Within PBEsol, Ti substituting for Mo at the coincidence interface of tetragonal MoSi2(110) with N-terminated TiN(111) (one solute atom per 0.71 nm², matched at 4:9 surface cells, rotated by 0.1°, TiN strained by 0.9% and 0.6%) (remark: the same calculation in r2SCAN missed its lab check; an idealized interface, with no sites tried inside the TiN; a lower, rearranged form isn't counted; the fracture surfaces are metastable) is found to have a Rice-Wang change in work of separation per solute atom, solute on the MoSi₂ fracture surface (negative if embrittling) of 0.67 eV.